Compound; Space group; System; Theory; Result
UPt2Sn; P6_3/mmc; +0.8% biaxial strain in the (0001) plane; DFT (r2SCAN); "DOS within ~0.2 eV of EF 1.149 states/eV per atom; spin polarisation in the vicinity of the Fermi level 36.19 %; maximum local spin moment 1.905 Bohr magnetons"
L11 PtCu; -; -; AM05; "DOS within ~0.2 eV of EF 0.442 states/eV per atom; ⟨vF⟩ 7.150 10⁵ m/s"
YPt2Pb; P6_3/mmc; -; r²SCAN+rVV10; DOS within ~0.2 eV of EF 0.478 states/eV per atom
TaSi2; C2/m; -3% uniaxial strain along [001]; DFT (LDA); DOS within ~0.2 eV of EF 0.566 states/eV per atom